r2SCAN gives Ba2Ir2Si2B (space group C2/m) an electron occupation of the 5p subshell per barium atom of 6.0, an occupied Ba 5p band centre relative to E$_{F}$ of -13.75 eV, an electron occupation of the 5d subshell per iridium atom of 8.1, an occupied Ir 5d band centre relative to E$_{F}$ of -3.69 eV, an electron occupation of the 3p subshell per silicon atom of 3.2 and an occupied Si 3p band centre relative to E$_{F}$ of -3.09 eV.